Computed values

r2SCAN+rVV10 run on ZnGeSb2 (P21/c), (010) surface finished: electron work function = 4.69 eV
DFT-r2SCAN run on V8Fe13O32 (C2/m), (001) facet finished: electron work function = 5.45 eV
DFT-r2SCAN run on TmFe2Te4 (P-3m1), (0001) surface finished: electron work function = 5.18 eV
DFT-r2SCAN run on Ni2FeGe3 (Pnma), (031) facet finished: electron work function = 4.73 eV